Calculated properties

YMnSe3 [Pnma, #62] was studied in r2SCAN meta-GGA, where its plasma frequency equals 1.37 eV, its Fermi-surface rms average of vF equals 2.43 ×10⁵ m/s, its interconnect figure of merit ρλ equals 72.5 ×10⁻¹⁶ Ω m², its lowest plasma frequency ωp equals 1.06 eV, its maximum plasma energy ħω_p equals 1.65 eV and its ρ0λ along the best axis equals 54.1 ×10⁻¹⁶ Ω m². Within r2SCAN meta-GGA, W2RhIr9 [P4/mmm, #123] is found to have a plasma frequency of 5.12 eV, a Fermi-surface rms average of vF of 4.49 ×10⁵ m/s, an interconnect figure of merit ρλ of 9.40 ×10⁻¹⁶ Ω m², a lowest plasma frequency ωp of 3.56 eV, a maximum plasma energy ħω_p of 5.74 eV and a ρ0λ along the best axis of 7.62 ×10⁻¹⁶ Ω m². Ag2InTe3 [Cc] was studied in r²SCAN+rVV10, where its plasma frequency equals 2.56 eV, its Fermi-surface rms average of vF equals 4.17 ×10⁵ m/s, its interconnect figure of merit ρλ equals 33.9 ×10⁻¹⁶ Ω m², its lowest plasma frequency ωp equals 2.25 eV, its maximum plasma energy ħω_p equals 2.93 eV and its ρ0λ along the best axis equals 25.5 ×10⁻¹⁶ Ω m². Within r2SCAN meta-GGA, LaAlSi2 [Pnma, #62] is found to have a plasma frequency of 3.06 eV, a Fermi-surface rms average of vF of 4.10 ×10⁵ m/s, an interconnect figure of merit ρλ of 23.2 ×10⁻¹⁶ Ω m², a lowest plasma frequency ωp of 2.31 eV, a maximum plasma energy ħω_p of 3.94 eV and a ρ0λ along the best axis of 14.3 ×10⁻¹⁶ Ω m². Within r2SCAN meta-GGA, Zr2InAl2 [P4/mbm, #127] is found to have a plasma frequency of 2.86 eV, a Fermi-surface rms average of vF of 4.00 ×10⁵ m/s, an interconnect figure of merit ρλ of 24.7 ×10⁻¹⁶ Ω m², a lowest plasma frequency ωp of 2.66 eV, a maximum plasma energy ħω_p of 3.22 eV and a ρ0λ along the best axis of 18.6 ×10⁻¹⁶ Ω m². Within r2SCAN meta-GGA, BaCaAl [I4mm, #107] is found to have a plasma frequency of 2.17 eV, a Fermi-surface rms average of vF of 4.56 ×10⁵ m/s, an interconnect figure of merit ρλ of 51.3 ×10⁻¹⁶ Ω m², a lowest plasma frequency ωp of 1.76 eV, a maximum plasma energy ħω_p of 2.34 eV and a ρ0λ along the best axis of 43.9 ×10⁻¹⁶ Ω m². Sc2NiCuC [P4/mmm, #123] was studied in r2SCAN meta-GGA, where its plasma frequency equals 4.42 eV, its Fermi-surface rms average of vF equals 4.23 ×10⁵ m/s, its interconnect figure of merit ρλ equals 11.5 ×10⁻¹⁶ Ω m², its lowest plasma frequency ωp equals 4.03 eV, its maximum plasma energy ħω_p equals 5.11 eV and its ρ0λ along the best axis equals 8.95 ×10⁻¹⁶ Ω m². Within r2SCAN meta-GGA, In5Ga5Bi [P-6m2, #187] is found to have a plasma frequency of 6.05 eV, a Fermi-surface rms average of vF of 9.68 ×10⁵ m/s, an interconnect figure of merit ρλ of 14.1 ×10⁻¹⁶ Ω m², a lowest plasma frequency ωp of 4.74 eV, a maximum plasma energy ħω_p of 6.60 eV and a ρ0λ along the best axis of 12.4 ×10⁻¹⁶ Ω m². Within r2SCAN meta-GGA, Ta2Mn3Fe [R-3m, #166] is found to have a plasma frequency of 2.18 eV, a Fermi-surface rms average of vF of 1.66 ×10⁵ m/s, an interconnect figure of merit ρλ of 18.9 ×10⁻¹⁶ Ω m², a lowest plasma frequency ωp of 2.09 eV, a maximum plasma energy ħω_p of 2.35 eV and a ρ0λ along the best axis of 16.7 ×10⁻¹⁶ Ω m². MgZnAl [Pnma] was studied in r2SCAN meta-GGA, where its plasma frequency equals 5.84 eV, its Fermi-surface rms average of vF equals 9.41 ×10⁵ m/s, its interconnect figure of merit ρλ equals 14.4 ×10⁻¹⁶ Ω m², its lowest plasma frequency ωp equals 4.43 eV, its maximum plasma energy ħω_p equals 6.66 eV and its ρ0λ along the best axis equals 11.3 ×10⁻¹⁶ Ω m². Hf10Si7 [P-31m] was studied in r2SCAN meta-GGA, where its plasma frequency equals 2.63 eV, its Fermi-surface rms average of vF equals 3.45 ×10⁵ m/s, its interconnect figure of merit ρλ equals 25.8 ×10⁻¹⁶ Ω m², its lowest plasma frequency ωp equals 1.96 eV, its maximum plasma energy ħω_p equals 3.63 eV and its ρ0λ along the best axis equals 14.7 ×10⁻¹⁶ Ω m². Within r2SCAN meta-GGA, Ti2NbGe [P4/mmm, #123] is found to have a plasma frequency of 4.17 eV, a Fermi-surface rms average of vF of 3.72 ×10⁵ m/s, an interconnect figure of merit ρλ of 11.2 ×10⁻¹⁶ Ω m², a lowest plasma frequency ωp of 3.56 eV, a maximum plasma energy ħω_p of 4.45 eV and a ρ0λ along the best axis of 9.83 ×10⁻¹⁶ Ω m². MgZr2Sn [I4/mmm, #139] was studied in r2SCAN meta-GGA, where its plasma frequency equals 3.94 eV, its Fermi-surface rms average of vF equals 4.97 ×10⁵ m/s, its interconnect figure of merit ρλ equals 16.5 ×10⁻¹⁶ Ω m², its lowest plasma frequency ωp equals 2.39 eV, its maximum plasma energy ħω_p equals 4.51 eV and its ρ0λ along the best axis equals 12.9 ×10⁻¹⁶ Ω m². Bi2CuMnSe5 [Cmc2_1, #36] was studied in r²SCAN+rVV10, where its plasma frequency equals 1.29 eV, its Fermi-surface rms average of vF equals 2.11 ×10⁵ m/s, its interconnect figure of merit ρλ equals 66.7 ×10⁻¹⁶ Ω m², its lowest plasma frequency ωp equals 1.01 eV, its maximum plasma energy ħω_p equals 1.50 eV and its ρ0λ along the best axis equals 49.8 ×10⁻¹⁶ Ω m². LaAu10Bi [Pmmm, #47] was studied in r2SCAN meta-GGA, where its plasma frequency equals 3.99 eV, its Fermi-surface rms average of vF equals 5.85 ×10⁵ m/s, its interconnect figure of merit ρλ equals 19.6 ×10⁻¹⁶ Ω m², its lowest plasma frequency ωp equals 3.24 eV, its maximum plasma energy ħω_p equals 5.04 eV and its ρ0λ along the best axis equals 13.6 ×10⁻¹⁶ Ω m². ZrVP [Pnma, #62] was studied in r2SCAN meta-GGA, where its plasma frequency equals 2.71 eV, its Fermi-surface rms average of vF equals 3.14 ×10⁵ m/s, its interconnect figure of merit ρλ equals 22.5 ×10⁻¹⁶ Ω m², its lowest plasma frequency ωp equals 2.50 eV, its maximum plasma energy ħω_p equals 2.84 eV and its ρ0λ along the best axis equals 20.0 ×10⁻¹⁶ Ω m².